Computed values

formula & space group & case & theory & result & expt. \\
\hline
TbB3O6 & Pbcn & - & r²SCAN & density 4.89 g/cm³; energy above competing phases 26 meV/atom & - \\
YTh3In2 & Fmm2 & - & r²SCAN & density 9.21 g/cm³; energy above competing phases 68 meV/atom; cohesive energy 4.74 eV/atom; states at Fermi level 1.23 per eV per atom & - \\
CdGa2SiP4 & I-4 & - & r²SCAN & density 4.04 g/cm³; energy above competing phases 41 meV/atom; cohesive energy 3.49 eV/atom & - \\
Mo5N4 & R-3m & - & r²SCAN & density 9.28 g/cm³; cohesive energy 5.72 eV/atom; states at Fermi level 0.439 per eV per atom & - \\
YSbO4 & P2/c & - & r²SCAN & density 6.02 g/cm³; energy above competing phases 26 meV/atom; cohesive energy 5.61 eV/atom & - \\
Hf3Ti2PbB8 & P-6m2 & - & r²SCAN & density 9.92 g/cm³; energy above competing phases 47 meV/atom; cohesive energy 6.69 eV/atom; states at Fermi level 0.14 per eV per atom & - \\
Ag5Zn3Al3 & R3m & - & r²SCAN & density 7.71 g/cm³; energy above competing phases 17 meV/atom; cohesive energy 2.72 eV/atom; states at Fermi level 0.24 per eV per atom & - \\
Ti3Re2FeO & Fd-3m & - & r²SCAN & density 10.32 g/cm³; energy above competing phases 128 meV/atom; cohesive energy 6.13 eV/atom; states at Fermi level 0.58 per eV per atom & - \\
Re5Al3 & P4/mmm & - & r²SCAN & density 14.76 g/cm³; energy above competing phases 113 meV/atom; cohesive energy 6.27 eV/atom; states at Fermi level 0.71 per eV per atom & - \\
SrGa2Si4 & Cmc2_1 & no spin & r²SCAN & density 3.89 g/cm³; cohesive energy 3.97 eV/atom; states at Fermi level 0.03 per eV per atom & - \\
Mo3Si4As4Se2S6 & Cm & - & r²SCAN & density 4.35 g/cm³; energy above competing phases 48 meV/atom; cohesive energy 4.22 eV/atom & - \\
Li2Pd3 & R-3m & - & r²SCAN & density 7.92 g/cm³; energy above competing phases 54 meV/atom; cohesive energy 3.41 eV/atom; states at Fermi level 0.44 per eV per atom & - \\
Cu5Zn2Al5 & R-3m & - & r²SCAN & density 5.72 g/cm³; energy above competing phases 34 meV/atom; cohesive energy 3.54 eV/atom; states at Fermi level 0.25 per eV per atom & - \\
PtHfTiO6 & P312 & - & r2SCAN+U & density 8.50 g/cm³; energy above competing phases 57 meV/atom & - \\
LiCdGa & Pnma & - & r²SCAN & density 5.96 g/cm³; cohesive energy 2.02 eV/atom; states at Fermi level 0.186 per eV per atom & - \\
ZnGa3Al4 & P4/mmm & - & r²SCAN & density 4.90 g/cm³; energy above competing phases 85 meV/atom; cohesive energy 2.96 eV/atom; states at Fermi level 0.37 per eV per atom & - \\
YAg2Zn2V3O12 & I41/acd & - & r²SCAN & density 5.38 g/cm³; energy above competing phases 36 meV/atom; cohesive energy 5.27 eV/atom & - \\
MgCo2S4 & Fd-3m & - & r²SCAN & density 3.87 g/cm³; energy above competing phases 71 meV/atom; cohesive energy 4.06 eV/atom & - \\
Cs4Mg3Hg3Te8 & C2 & - & r2SCAN+rVV10 & density 5.46 g/cm³; cohesive energy 2.64 eV/atom & - \\
Ni2FeS3 & P-62m & - & r²SCAN & density 5.19 g/cm³; energy above competing phases 19 meV/atom; cohesive energy 4.29 eV/atom & - \\
Ra4Pb3Sn & Pmm2 & - & r²SCAN & density 7.64 g/cm³; energy above competing phases 3 meV/atom; cohesive energy 2.87 eV/atom; states at Fermi level 0.28 per eV per atom & - \\
Be4TeO7 & P6_3mc & - & r²SCAN & density 4.20 g/cm³; energy above competing phases -65 meV/atom; cohesive energy 5.47 eV/atom & Be4TeO7 (cubic, F-43m): density = 4.2 g/cm³ (powder, measured density) \\
RuIr2ZnGa2Ge2 & Pnna & - & r²SCAN & density 11.55 g/cm³; energy above competing phases 33 meV/atom; cohesive energy 4.80 eV/atom & - \\
CdGeS & Imm2 & - & r2SCAN+rVV10 & density 4.96 g/cm³; energy above competing phases 63 meV/atom; cohesive energy 3.28 eV/atom & - \\